formula	symmetry	method	calculated band gap E<sub>g</sub> [eV]
Pb<sub>2</sub>Zn<sub>2</sub>SeTe<sub>3</sub>	P-4m2, No. 115	PBEsol0	1.2